## MgCdZn2Te4 (space group P3m1)
HSE06 results
computed E_gap: 1.82 eV

## Te4As3PCl4 (space group P3m1)
PBEsol+D3 results
computed E_gap: 0.94 eV

## MgCd2Zn4O7 (space group Cm), +0.5% biaxial strain in the (001) plane
TASK results
computed E_gap: 1.99 eV

## Ti3Ru (space group Immm)
HSE06 results
computed E_gap: 0.00 eV

## Mg2Zn3Se2Te3 (space group R3m)
M06-SX results
computed E_gap: 1.96 eV

## RbK3Na2P2 (space group P3m1)
LC-ωPBE results
computed E_gap: 5.24 eV

## RbKCl2 (space group R-3m)
HSE06 results
computed E_gap: 6.29 eV

## LiZrPtIn (space group F-43m), -1% biaxial strain in the (001) plane
r2SCAN results
computed E_gap: 1.28 eV